First-principles data

With r2SCAN, we obtain for Ti10MnSb5 (I422) a volume per atom of 18.1 Å³/atom.

Calculations on Zr4AuC2S (P-6m2) with r2SCAN yield a volume per atom of 16.3 Å³/atom.

Calculations on HgNpSnBr6 (P312) with r2SCAN+rVV10 yield a volume per atom of 38.8 Å³/atom.

Calculations on K₂TlInBr₄ (P2/m) with r2SCAN+rVV10 yield a volume per atom of 35.5 Å³/atom.